At the HSE06 level, a cadmium-for-bismuth substitution (Cd_Bi) (site 2 of 4) in a sheet of Bi4Sb2S2Te7 (Cd doping level: 12.5%) (remark: doubtful) shows a work function Φ of 5.74 eV.
At the HSE06 level, a (010) film of TiIr (about 8 Å thick ({110} on the underlying tetragonal axes), with Pt for the outermost Ir) shows a work function Φ of 4.44 eV.
At the PBEsol level, the (110) face of Ni-Ag-Cu-In compound Ni2AgCuIn8 [P422, #89] (thickness t = 9.3 Å) shows a work function Φ of 4.47 eV.
According to HSE06, a film with its surfaces parallel to the (0001) planes of Mg-Ir-Rh compound Mg6Ir2Rh (approximately 8 Å thick, indexed in the unit cell of the ordered structure) has a work function Φ of 3.24 eV.
At the r²SCAN+SOC level, the (110) face of Ti-Au-Zn compound TiAuZn2 [F-43m, #216] (thickness t = 11.0 Å) shows a work function Φ of 4.52 eV.
At the HISS+SOC level, the (001) face of Ta-Ru compound Ta2Ru [I4/mmm, #139] (thickness t = 19.3 Å) shows a work function Φ of 4.22 eV.
At the LDA level, the (100) surface of IrRh2Co4 [C2/m] (8.5 Å film) shows a work function Φ of 4.77 eV.
At the r2SCAN level, the (010) face of manganese silver aluminum sulfide (Mn2Ag2AlS6) [C2/m, #12] (thickness t = 15.2 Å) shows a work function Φ of 5.32 eV.